With r2SCAN, we obtain for LaPt6B2 (lanthanum platinum boride) (R-3m, rhombohedral) a crystallographic density D_x of 15.58 g/cc, an energy above the lowest-energy combination of other phases of 28 meV atom⁻¹, a crystal binding energy relative to isolated atoms of 6.31 eV atom⁻¹ and a DOS at E_F of 0.34 per eV per atom.